Simulation summary

Co4CuIn (F-43m, no. 216), parallel magnetic moments; LDA (remark: doubtful: the cell may not be fully relaxed); cell volume per atom: 11.8 Å3/atom
SnSSe (P2, no. 3); HSE06+D3(BJ); cell volume per atom: 27.0 Å3/atom
Co2NiGa (P4/mmm), spins parallel; LDA; cell volume per atom: 10.7 Å3/atom
TiCuGa2 (Cmcm, no. 63); BEEF-vdW; cell volume per atom: 15.3 Å3/atom
LaCu3O4 (Pm-3n, no. 223); HSE12s; cell volume per atom: 11.8 Å3/atom
CaRu2S5O (Cm), +2% uniaxial strain along [100]; r2SCAN; cell volume per atom: 16.8 Å3/atom
Te2PtS6 (C2/m, no. 12); rev-vdW-DF2; cell volume per atom: 23.3 Å3/atom
Ta3Pd (Cmmm), at 4 GPa; PET-OMat-S (machine-learned potential); cell volume per atom: 17.0 Å3/atom